Within r2SCAN, Ga2SeS2 (Cc, no. 9) is found to have a NN Ga–S separation of 2.32 Å and a NN Ga–Se separation of 2.32 Å.

Within r2SCAN, Pr2Ni7P4 (Pmn2_1, no. 31) is found to have a NN Ni–P separation of 2.13 Å and a NN Pr–P separation of 2.95 Å.